Computed values

- tetragonal Sr₂CaAg₂ (P4/mbm), neutral missing calcium atom, 30 atoms per supercell, pure elements as reference: SevenNet-0 (machine-learned potential) defect formation energy 0.4 eV
- tetragonal CaYSe₂F (P4/nmm), neutral missing selenium atom (next to 1 Y), 30 atoms per supercell, pure elements as reference: mBEEF (remark: doubtful: it includes the strain energy of another functional's geometry) defect formation energy 2.9 eV
- trigonal In₂GaSe₂S (P3m1), neutral missing indium atom (next to 1 Ga and 3 S), 36 atoms per supercell, pure elements as reference: HSE06+D3(BJ) (remark: doubtful: it includes the strain energy of another functional's geometry) defect formation energy 4.0 eV
- tetragonal AlZrTaO₆ (P4₂nm), neutral missing oxygen atom (site 3 of 3), 36 atoms per supercell, pure elements as reference: r2SCAN+D3(BJ)-ATM (remark: doubtful: it includes the strain energy of another functional's geometry) defect formation energy 7.1 eV
- triclinic Sc₅SbTe₅ (P1̄), neutral missing tellurium atom (site 2 of 3), 33 atoms per supercell, pure elements as reference: r2SCAN+SOC (remark: doubtful: it includes the strain energy of another functional's geometry) defect formation energy 3.8 eV
- rhombohedral MgZnSeTe (R3m), neutral missing tellurium atom, 28 atoms per supercell, pure elements as reference: PET-OMat-S (machine-learned potential) defect formation energy 2.5 eV
- monoclinic Ca₃YNi₈ (Cm), neutral missing calcium atom (next to 3 Ca, 12 Ni and 1 Y), 36 atoms per supercell, pure elements as reference: r²SCAN defect formation energy 0.7 eV
- Sn3PtS8 (R-3m), neutral Sn-on-S antisite (next to 1 Pt and 2 Sn), 24-atom cell, from the pure elements: r2SCAN+D3(BJ) defect formation energy 1.6 eV
- monoclinic Si₅C (P2/m), neutral missing silicon atom (site 1 of 5), 24-atom simulation cell, Si-rich chemical potentials: HSE (remark: doubtful: it includes the strain energy of another functional's geometry) defect formation energy 1.8 eV
- monoclinic Cd₄HgZnTe₆ (Cm), neutral zinc antisite on the tellurium site (site 5 of 6), 36 atoms per supercell, pure elements as reference: BLYP (remark: doubtful: it includes the strain energy of another functional's geometry) defect formation energy 1.7 eV
- rhombohedral ZrMoN₂ (R3̄), neutral missing molybdenum atom (site 1 of 2), 48 atoms per supercell, pure elements as reference: r²SCAN (remark: doubtful: it includes the strain energy of another functional's geometry) defect formation energy 1.4 eV
- orthorhombic CsMgAgS₂ (Cmme), neutral sulfur antisite on the silver site, 30 atoms per supercell, pure elements as reference: GGA-PBEsol defect formation energy 1.2 eV
- cubic ScHfRhZn (F4̄3m), neutral missing rhodium atom, 32 atoms per supercell, pure elements as reference: optB86b-vdW (remark: doubtful: it includes the strain energy of another functional's geometry) defect formation energy 2.9 eV
- trigonal Ba₂SrBr₆ (P31m), neutral barium self-interstitial, 27 atoms per supercell, pure elements as reference: r²SCAN (remark: doubtful) defect formation energy 2.4 eV
- tetragonal Al₂SnTe (I4̄2d), neutral aluminum antisite on the tellurium site, 32 atoms per supercell, pure elements as reference: r²SCAN defect formation energy 3.2 eV
- trigonal NaSr₂Ta₃O₉ (P3̄m1), neutral sodium antisite on the tantalum site (site 2 of 2), 30 atoms per supercell, pure elements as reference: BEEF-vdW (remark: doubtful: it includes the strain energy of another functional's geometry) defect formation energy 0.1 eV